DFT results

formula & space group & case & functional & minimum distance between the two zinc atoms [Å] \\
\hline
zinc silver niobium sulfide ZnAg5Nb2S8 & C222 & far pair & DFT (r2SCAN) & 5.966 \\
intermetallic Zr2ZnPd8Ag & Cm & close pair & DFT (r2SCAN) & 3.066 \\
ZnCo5Al3Si6 & C2/m & middle pair & DFT (r2SCAN) & 3.671 \\